Calculated properties

Within MS-B86bl, Tl substituting for Al in Fe2Al3Si (Fd-3m) (1 in 12) is found to have an average DOS within approximately ±0.4 eV of the Fermi level of 0.534 states/eV per atom. Within vdW-DF-C09, Sc2SiBr2 (C2/m) is found to have an average DOS within approximately ±0.4 eV of the Fermi level of 0.256 states/eV per atom. Mg substituting for Cr in rock-salt CrN (Fm-3m) (1 in 16) was studied in MS1 (remark: not the ground state), where its average DOS within approximately ±0.4 eV of the Fermi level equals 0.522 states/eV per atom, its electron spin polarization in an energy window around E$_F$ equals 81.27 % and its maximum local spin moment equals 2.680 Bohr magnetons. Within DFT-PBEsol, RbMoCl$_6$ (R$\bar{3}$m) is found to have an average DOS within approximately ±0.4 eV of the Fermi level of 0.516 states/eV per atom, an electron spin polarization in an energy window around E$_F$ of 76.41 % and a maximum local spin moment of 0.823 Bohr magnetons. Within DFT-PBEsol, Ti$_\text{Nb}$ (6-fold site) in Nb$_3$B$_2$ (P4/mbm) (site fraction 1/18) is found to have an average DOS within approximately ±0.4 eV of the Fermi level of 0.346 states/eV per atom. Within DFT-PBEsol, CaPuO$_4$ (R$\bar{3}$m) (remark: doubtful) is found to have an average DOS within approximately ±0.4 eV of the Fermi level of 0.607 states/eV per atom and an electron spin polarization in an energy window around E$_F$ of 99.99 %. Within DFT (LDA), HfZr$_7$N$_8$ (P$\bar{6}$m2) is found to have an average DOS within approximately ±0.4 eV of the Fermi level of 0.275 states/eV per atom. V$_\text{Nb}^{×}$ (site 4 of 4) in TiNb$_4$TaC$_6$ (P1) (calculated in a cell of 36 atoms) was studied in r2SCAN+SOC, where its average DOS within approximately ±0.4 eV of the Fermi level equals 0.288 states/eV per atom. Pt$_\text{Cu}$ in Cu$_3$Sn (P6$_3$/mmc) (x_Pt = 16.7%) was studied in DFT (LDA), where its average DOS within approximately ±0.4 eV of the Fermi level equals 0.349 states/eV per atom. Within HSE12s, YbPt$_3$ (Pm$\bar{3}$m) is found to have an average DOS within approximately ±0.4 eV of the Fermi level of 1.798 states/eV per atom. Within GFN1-xTB (tight binding), W$_2$MoVSe$_8$ (Pmm2) (remark: doubtful: it relaxed to a cell whose proportions differ from the given one's by over 8%) is found to have an average DOS within approximately ±0.4 eV of the Fermi level of 0.471 states/eV per atom. Bi$_3$SeS$_3$ (P2$_1$/m) was studied in OFR2, where its average DOS within approximately ±0.4 eV of the Fermi level equals 0.263 states/eV per atom. Within DFT-PBEsol, Ta$_4$CoIr$_5$Al$_6$ (I$\bar{4}$2m) is found to have an average DOS within approximately ±0.4 eV of the Fermi level of 0.699 states/eV per atom, an electron spin polarization in an energy window around E$_F$ of -4.00 %, a maximum local spin moment of 0.800 Bohr magnetons and an energy relative to the composition-weighted average of Ta$_2$Co$_3$Al$_3$ and Ta$_2$Ir$_3$Al$_3$ in their P$\bar{4}$m2 forms of -0.148 meV atom⁻¹. Ba$_3$ScO (Pm$\bar{3}$m) was studied in N12, where its average DOS within approximately ±0.4 eV of the Fermi level equals 1.599 states/eV per atom. Within DFT-PBEsol, Pd$_\text{i}^{×}$ in PdAgF$_4$ (P2$_1$/c) (calculated in a cell of 24 atoms) (remark: doubtful: the average over energy may be far from the value at the Fermi level itself, and can even change the other way) is found to have an average DOS within approximately ±0.4 eV of the Fermi level of 0.422 states/eV per atom. V$_\text{C}^{×}$ (next to 6 Ta) in V$_2$HfTa$_2$C$_5$ (R3m) (calculated in a cell of 40 atoms) was studied in r2SCAN-L, where its average DOS within approximately ±0.4 eV of the Fermi level equals 0.398 states/eV per atom. LaCu$_4$Al$_8$ (C2/m) was studied in DFT (r2SCAN), where its average DOS within approximately ±0.4 eV of the Fermi level equals 0.269 states/eV per atom. Within r2SCAN-L, Zr8C3N4 (C2/m) is found to have an average DOS within approximately ±0.4 eV of the Fermi level of 0.271 states/eV per atom. niobium(IV) carbide (P6$_3$/mmc) was studied in optPBE-vdW, where its average DOS within approximately ±0.4 eV of the Fermi level equals 0.393 states/eV per atom. Within GAM, ZrTa$_4$Co (P4/mmm) is found to have an average DOS within approximately ±0.4 eV of the Fermi level of 1.171 states/eV per atom. Within DFT-PBEsol, V$_\text{Te}^{×}$ (site 1 of 2) in Sc$_6$PTe$_3$Se$_2$ (C2/m) (calculated in a cell of 36 atoms) is found to have an average DOS within approximately ±0.4 eV of the Fermi level of 0.519 states/eV per atom. O$_\text{N}$ in trinickel nitride (P6$_3$22) (site fraction 1/6) was studied in hybrid DFT (HSE06), where its average DOS within approximately ±0.4 eV of the Fermi level equals 0.356 states/eV per atom. Within DFT (LDA), Ag$_\text{Mn}$ (11-fold site) in Mn$_2$Ge (P6$_3$/mmc) (x_Ag = 25%) is found to have an average DOS within approximately ±0.4 eV of the Fermi level of 1.007 states/eV per atom, an electron spin polarization in an energy window around E$_F$ of -41.11 %, a cell spin magnetic moment of 9.504 Bohr magnetons and a maximum local spin moment of 3.275 Bohr magnetons. Within DFT (r2SCAN), Ta$_2$Nb$_9$ (C2/m) is found to have an average DOS within approximately ±0.4 eV of the Fermi level of 1.365 states/eV per atom. V$_\text{Ni}^{×}$ (site 2 of 5) in MoNi$_{14}$Ga (P4/mmm) (calculated in a cell of 32 atoms) was studied in DFT-PBEsol, where its average DOS within approximately ±0.4 eV of the Fermi level equals 1.297 states/eV per atom, its electron spin polarization in an energy window around E$_F$ equals -36.27 %, its cell spin magnetic moment equals 9.296 Bohr magnetons and its maximum local spin moment equals 0.703 Bohr magnetons. H$_\text{C}$ (site 1 of 2) in Hf$_4$NbC$_2$N$_3$ (Cm) (site fraction 1/6) was studied in DFT (r2SCAN), where its average DOS within approximately ±0.4 eV of the Fermi level equals 0.289 states/eV per atom. V$_\text{Se}^{×}$ (site 2 of 3) in La$_8$Ge$_3$Se$_5$ (R$\bar{3}$m) (calculated in a cell of 32 atoms) was studied in DFT-PBEsol, where its average DOS within approximately ±0.4 eV of the Fermi level equals 0.458 states/eV per atom. Within hybrid DFT (HSE06), Nb$_2$V$_3$Rh (P6$_3$/mmc) is found to have an average DOS within approximately ±0.4 eV of the Fermi level of 0.690 states/eV per atom, an isotropic shear modulus μ (Hill approximation) of 87.21 GPa, an E$_{Hill}$ of 232.2 GPa, an elastic constant C$_{11}$ of 340.2 GPa, an elastic constant C$_{12}$ of 163.3 GPa and an elastic constant C$_{13}$ of 167.9 GPa. Within vdW-DF-C09, V$_\text{O}^{×}$ (next to 1 Sc and 1 Ti) in Ba$_3$ScTi$_2$O$_9$ (P$\bar{3}$m1) (calculated in a cell of 30 atoms) is found to have an average DOS within approximately ±0.4 eV of the Fermi level of 0.000 states/eV per atom and a maximum local spin moment of 0.000 Bohr magnetons. Within DFT (r2SCAN), V$_\text{Si}^{×}$ (site 4 of 4) in Nb$_4$IrPd$_3$Si$_4$ (Pm) (calculated in a cell of 24 atoms) is found to have an average DOS within approximately ±0.4 eV of the Fermi level of 0.500 states/eV per atom. Within DFT-PBEsol, TaMo$_5$Pt$_{10}$ (Immm) is found to have an average DOS within approximately ±0.4 eV of the Fermi level of 1.054 states/eV per atom, an isotropic shear modulus μ (Hill approximation) of 121.0 GPa, an E$_{Hill}$ of 318.4 GPa, a highest Gamma-point phonon wavenumber of the calculated cell of 222.9 cm⁻¹, an energy relative to the composition-weighted average of Mo$_3$Pt$_5$ and Ta$_3$Pt$_5$ in their Cmmm forms of 28.09 meV atom⁻¹ and an isotropic Poisson ratio (VRH) of 0.316. Within DFT-PBEsol, Sc substituting for Zr in Zr2AuB2 (Cmmm) (1 in 12) is found to have an average DOS within approximately ±0.4 eV of the Fermi level of 0.488 states/eV per atom.